formula; space group; case; method; V/N [Å³ per atom]
W4Ti; #69; biaxially strained by -0.8% in the (001) plane; EAM (force field); 16.0
Hf5NbN6; C2/m; -1% uniaxial strain along [100]; DFT (PBEsol); 11.1
InBSBr4; #216; -; DFT (PBEsol); 29.1
Ge2SnSe2Te; #44; -; DFT (PBEsol); 24.9